DFT results

* Se_Si on the film side of the a-Ti0.50(Si,Ge)0.50/Si0.5Ge0.5 interface (sample 14, site 4, coordination: 4 Ti + 2 Ge): PET-MAD (a learned potential, unrelaxed) ΔE_seg (bulk reference) -1.76 eV